{"compound": "amorphous InGaZnO4", "system": "O atom (bonded to 2 In and 2 Zn; 2.66 Å from the defect) at interstitial H (charge +1; as a hydroxyl; nearest metals Ga at 2.5 Å, Zn at 2.5 Å, Zn at 2.5 Å, Zn at 2.6 Å and Ga at 3.0 Å)", "method": "DFT-r2SCAN", "remark": "such values missed their lab check; a learned potential made the glass; the sign means little, as η is near 1", "¹⁷O quadrupole coupling C_Q (eQV_zz/h) [MHz]": 3.27, "quadrupolar asymmetry parameter ηQ": 0.99}